Simulation summary

compound	system	theory	remark	pre-reaction IR intensity summed over their stretching modes, with the field perpendicular to the surface [km/mol]
α-cristobalite SiO2(101) surface with 4.9 single silanol groups per nm²	those unreacted O-H bonds that were held in place (5 per cell) around the step O-HfCl3* + H2Se → O-HfCl2(SeH)* + HCl (earlier: HfCl4 binds at O-H and loses Cl as HCl), slab model with a cell area of 1.6 nm²	finite-field PBEsol	not checked against measurements; each bond is taken as a local mode	162